Calculated properties

r²SCAN predicts that PbBiO2F (P21/m) (-1.5% uniaxial strain along [001]) has a first-shell O bond distance (max.) of 2.468 Å.

r²SCAN gives CaSbO2Cl (P21/m) (+2% biaxial strain in the (001) plane) a first-shell O bond distance (max.) of 2.210 Å and a lattice strain perpendicular to the (001) planes of -1.372 %.

r²SCAN gives O2 Sr1 (C2/c) (biaxial ε∥ = -0.75%, (001) plane) a first-shell O bond distance (max.) of 1.502 Å and a lattice strain perpendicular to the (001) planes of 0.608 %.

r²SCAN predicts that ordered Sn₀.₅Si₀.₅O₂ (Cmmm) (under 15 GPa) has a first-shell O bond distance (max.) of 2.245 Å and a volumetric strain of -5.025 %.

r²SCAN gives La1 Lu1 Nb2 O8 (Cm) (biaxial ε∥ = +1%, (001) plane) a first-shell O bond distance (max.) of 2.395 Å and a lattice strain perpendicular to the (001) planes of -0.756 %.

r²SCAN predicts that Cs1 F4 K1 O2 W1 (Cm) (biaxial ε∥ = +1.5%, (001) plane) has a first-shell O bond distance (max.) of 1.802 Å and a lattice strain perpendicular to the (001) planes of -0.609 %.

r²SCAN gives Al2 Mg1 O4 (Cmcm) (+0.75% [100] uniaxial strain) a first-shell O bond distance (max.) of 2.019 Å and an average lateral strain of -0.091 %.

r²SCAN predicts that Bi1 Cu1 O4 (Cmmm) (biaxial ε∥ = -0.5%, (001) plane) has a first-shell O bond distance (max.) of 2.342 Å and a lattice strain perpendicular to the (001) planes of 0.416 %.

r²SCAN gives Cd2SnO4 (Pbam) (+1.5% uniaxial strain along [001]) a first-shell O bond distance (max.) of 2.443 Å and an average lateral strain of -0.460 %.

r²SCAN predicts that orthorhombic LaInO₃ has a first-shell O bond distance (max.) of 2.502 Å.

r²SCAN predicts that O2 Si1 (C2) (+0.75% [100] uniaxial strain) has a first-shell O bond distance (max.) of 1.635 Å and an average lateral strain of -0.261 %.

r²SCAN gives BaAl2O4 (Ama2) (-1% biaxial strain in the (001) plane) a first-shell O bond distance (max.) of 1.755 Å and a lattice strain perpendicular to the (001) planes of 0.832 %.

HSE predicts that TeO2 (Fdd2) (+1% uniaxial strain along [010]) has a first-shell O bond distance (max.) of 2.121 Å and an average lateral strain of -0.351 %.

r²SCAN+D3(BJ) predicts that SO3 (P21/c) (+1% biaxial strain in the (010) plane) has a first-shell O bond distance (max.) of 1.631 Å and a lattice strain perpendicular to the (010) planes of -0.130 %.

rVV10 predicts that F1 I1 O2 (Cc) (biaxial ε∥ = +3%, (010) plane) has a first-shell O bond distance (max.) of 1.885 Å and a lattice strain perpendicular to the (010) planes of -2.173 %.

r²SCAN gives Pb3O4 (Pbam) (+0.75% biaxial strain in the (100) plane) a first-shell O bond distance (max.) of 2.543 Å and a lattice strain perpendicular to the (100) planes of -0.379 %.